We ran HSE06 ΔSCF on r²SCAN+rVV10 geometries on an F atom (in CHF2; bonded to C; one of 2 alike) of reacted CF2 (turned into CHF2 (with H from the slab, on Si)) on Si(111), with one H on each top Si atom (coverage 0.87 per nm²) (remark: other products may be lower) and found that its F 1s XPS binding energy referred to the vacuum level of the surface before adsorption and calibrated to a single measured peak is 691.21 eV.

We ran PBEsol ΔSCF on r²SCAN+rVV10 geometries on an F atom (in F5Mo; bonded to Mo, and to Hf of the surface; one of 2 alike) of reacted MoF6 (split into F5Mo (on Hf and O) and F (on Hf)) on bare (-111) surface of monoclinic HfO₂ (at a coverage of 0.76/nm²) (remark: its lab check passed, but had no case like this; other products may be lower) and found that its F 1s XPS binding energy referred to the vacuum level of the surface before adsorption and calibrated to a single measured peak is 690.65 eV.

When an F atom (in ClF, which has no bond to the surface; bonded to Cl) of reacted ClF3 (split into ClF (with no bond to the surface), CH3F (with CH3 from the slab, with no bond to the surface) and F (on Si)) on α-cristobalite SiO₂(101) surface with 4.9 Si-CH₃ groups per nm² (at a coverage of 0.61/nm²) is calculated with PBEsol ΔSCF on r²SCAN+rVV10 geometries (remark: its lab check passed, but had no case like this; other products may be lower; less sure, as electrons probably drifted into a level that the hole pulls down), the F 1s XPS binding energy referred to the vacuum level of the surface before adsorption and calibrated to a single measured peak is 691.97 eV.

We ran HSE06 ΔSCF on r²SCAN+rVV10 geometries on a surface F atom (bonded to Al, and to Al of the adsorbate; 0.4 Å above the adsorbate-free surface's top heavy atom) beside intact adsorbed AlCl3 on F-terminated amorphous Al₂O₃ (7.2 F nm⁻²) (at a coverage of 0.90/nm²) (remark: its lab check passed, but had no case like this; one small patch, and a learned potential made the glass; the surface is metastable, as it has a lower form; a bond of the surface opens) and found that its F 1s XPS binding energy referred to the vacuum level of the surface before adsorption and calibrated to a single measured peak is 693.78 eV.

We ran r²SCAN ΔSCF on r²SCAN+rVV10 geometries on an F atom (bonded to C; one of 3 alike) of intact adsorbed CF3 on pristine ruthenium (0001) substrate (at a coverage of 0.99/nm²) (remark: its lab check passed, but had no case like this) and found that its binding energy of the F 1s photoemission line (zero at the Fermi level, calibrated using one measured line) is 685.86 eV.